First-principles data

According to r2SCAN meta-GGA, a Zn atom (neighbours O at 1.89, 1.93, 1.97 and 2.03 Å; nearest metal Zn at 2.96 Å; 5.11 Å from the defect) at an O vacancy holding one H (charge 0; as H on metal; the missing O was bonded to 2 Ga and 1 Zn; nearest metals Ga at 1.9 Å, Ga at 1.9 Å, Zn at 2.0 Å, Ga at 3.6 Å and Ga at 3.6 Å) in amorphous Ga-Zn oxide (Ga:Zn = 1:1) (remark: not checked against measurements; a learned potential made the glass; it may ionize in a larger cell; the isotropic part lacks core polarization; this form is never the stable one in HSE06) has an isotropic ⁶⁷Zn hyperfine coupling of 16.3 MHz, a principal ⁶⁷Zn hyperfine value (smallest in size) of 14.8 MHz, a principal ⁶⁷Zn hyperfine value (middle in size) of 15.8 MHz and a principal ⁶⁷Zn hyperfine value (largest in size) of 18.5 MHz.

At the RPBE level, Si-doped Σ3 (111)[1-10] symmetric tilt grain boundary in bcc Mo (solute concentration at the boundary of 1 atom/0.69 nm²) (remark: only its sign in r2SCAN was checked against measurements) shows a Rice-Wang change in the work of separation per solute atom (negative if embrittling) (solute left where the cleavage finds it) of 0.20 eV.

At the scalar-relativistic PBE0 level, a two-atom system of uncharged Mo and Ru in free space (lowest electronic state found, relative to the separated-atom limit) (remark: not checked against measurements) shows an interaction energy (1.3 Å apart) of 35.21 eV, an interaction energy (1.4 Å apart) of 18.63 eV, an interaction energy (1.5 Å apart) of 8.716 eV, an interaction energy (1.6 Å apart) of 2.991 eV, an interaction energy (1.8 Å apart) of -1.650 eV and an interaction energy (2 Å apart) of -2.213 eV.

At the RPBE ΔSCF on r2SCAN+rVV10 geometries level, a Cl atom (bonded to Si, and to Ir of the surface) of intact adsorbed SiCl4 on Ir(111), with a quarter layer of O in fcc hollows (2×2) (coverage 0.98 per nm²) (remark: not checked against measurements; at best metastable, as a reacted form is lower) shows a core-level Cl 2p3/2 binding-energy shift (relative to Cl bonded to Si in gaseous SiCl4, after adding the adsorbate-free surface's work function) of -1.35 eV.